LaSeS (space group P21/c); r²SCAN; modulus of rigidity (G): 40.0 GPa; Young's modulus E: 101 GPa; Poisson's ratio: 0.26; D_calc: 5.62 g/cm^3; bulk modulus B: 69.8 GPa; universal anisotropy index A^U: 0.20
intermetallic Ta₆Mo₅Co (space group Immm, no. 71); r²SCAN; modulus of rigidity (G): 99.2 GPa; Young's modulus E: 260 GPa; Poisson's ratio: 0.31; D_calc: 13.8 g/cm^3; bulk modulus B: 232 GPa; universal anisotropy index A^U: 0.25